optB88-vdW run on Sr₂NiO₄ (Fd3̄m) (remark: doubtful: it includes the strain energy of another functional's geometry) finished: formation energy = -1.9 eV per atom
GGA-PBEsol run on ordered Pb₃Ge₂Se₂Te₀.₅S₂.₅ (Pm) finished: formation energy = -0.4 eV per atom
mBEEF run on Hf₄AgIn₃ (I4/mmm) (remark: doubtful: it includes the strain energy of another functional's geometry) finished: formation energy = -0.2 eV per atom
MS0 run on Ti₂Sb (Pnma) finished: formation energy = -0.5 eV per atom
HSE run on RhZn7 (Fm-3m) (remark: doubtful: it includes the strain energy of another functional's geometry) finished: formation energy = -0.2 eV per atom
MACE-MPA-0 (machine-learned potential) run on InZrN₂ (Fd3̄m) finished: formation energy = -0.5 eV per atom
r²SCAN run on Y₂Ni₄AlSi₃ (P4̄m2) finished: formation energy = -0.8 eV per atom
r²SCAN run on ordered IrRh₂Al₁.₅Ga₁.₅ (Pmmm) finished: formation energy = -0.9 eV per atom
GGA-PBEsol run on BaAl₂PbO₆ (R3̄) finished: formation energy = -2.4 eV per atom
GGA-PBEsol run on Sr₂In (P6̄2m) finished: formation energy = -0.3 eV per atom
SevenNet-0 (machine-learned potential) run on SmSeF (R3̄m) finished: formation energy = -2.7 eV per atom
GGA-PBEsol run on La3Zn4Sn2 (C2/m) finished: formation energy = -0.6 eV per atom
GGA-PBEsol run on Ba₃TiAl₂O₉ (P3̄m1) finished: formation energy = -2.9 eV per atom
GGA-PBEsol run on Cu₂CdGeSe₂Te₂ (Fmm2) finished: formation energy = -0.2 eV per atom
r²SCAN run on Mg₅Sc₃ (Cmmm) finished: formation energy = 0.0 eV per atom
SevenNet-0 (machine-learned potential) run on KCuC₂ (P4/mmm) finished: formation energy = 0.2 eV per atom
vdW-DF-cx run on Sc4CGa2 (I4/mmm) finished: formation energy = -0.6 eV per atom
r²SCAN run on Ca₃FeRuO₈ (R3m) finished: formation energy = -2.1 eV per atom
SevenNet-l3i5 (machine-learned potential) run on Co2PtNi2Al5 (P4mm) finished: formation energy = -0.7 eV per atom
MACE-MPA-0 (machine-learned potential) run on ZrMnPd₆ (P4/mmm) finished: formation energy = -0.6 eV per atom
GGA-PBEsol run on Ca₃Ag₂AsP₃ (Cm) finished: formation energy = -0.7 eV per atom
PET-OMat-S (machine-learned potential) run on TiNb₄Mo (F4̄3m) finished: formation energy = 0.3 eV per atom
DFT-LDA run on CaSn₂Te₃ (Immm) finished: formation energy = -0.8 eV per atom
HSE run on Ta₄ReWMnV (Pmm2) finished: formation energy = -0.1 eV per atom
PET-MAD-S 1.6 (machine-learned potential) run on TaRh (Pnma) finished: formation energy = -0.4 eV per atom
r²SCAN run on Ag₂AuIn (P4/mmm) finished: formation energy = -0.1 eV per atom
DFT-LDA run on Sc₂ZrIn (P4/mmm) finished: formation energy = -0.3 eV per atom
DFT-LDA run on Pb3Ge7 (I-4m2) (remark: doubtful: it includes the strain energy of another functional's geometry) finished: formation energy = 0.2 eV per atom
BLYP run on FePt2Zn (P4/mmm) (remark: doubtful: it includes the strain energy of another functional's geometry) finished: formation energy = -0.4 eV per atom
HSE run on CdInAlSe₄ (I4̄) finished: formation energy = -0.8 eV per atom
HSE run on Zr₄C₂AsSe (P6̄m2) finished: formation energy = -1.3 eV per atom
GGA-PBEsol run on PtCu₂ (P3̄m1) finished: formation energy = -0.1 eV per atom